Computed values

At the HISS level, As incorporated on the Al sublattice (AsAl) in wurtzite aluminum nitride (net spin 0 μB at charge 0 and 1 μB at charge -1) (remark: one charge is never the lowest (negative U); the carrier changes its orbital on the way; from an extrapolated curve; such barriers missed their lab check, and real ones can be far lower) shows a classical electron trapping barrier from configuration-coordinate potential energy curves, defect charge 0 before capture of 0.02 eV.